Compound  Symmetry  Case  Method  Remark  Effective mass of electrons [m_0]
rock-salt CaS  Fm-3m  +2.4% uniaxial strain along [001]  WC  doubtful  0.41
cubic BAs  F-43m  +2% biaxial strain in the (001) plane  GLLB-SC  -  0.30
BN  F-43m  under biaxial strain of +1% in the (111) plane  r²SCAN  -  0.38
B3 BeS  -  uniaxial strain ∥ [111]: +2.4%  GGA-PBEsol  -  0.36
Li8Se3O  Pm-3m  -  RPBE  -  0.44
AlInP2  P-4m2  under biaxial strain of +1.6% in the (100) plane  PBE+D3(BJ)  -  0.32
CuNa2KO2  I4mm  P = 8 GPa  LDA  doubtful  0.90
BaCO3  R3m  -  PBE+D3(BJ)  -  0.96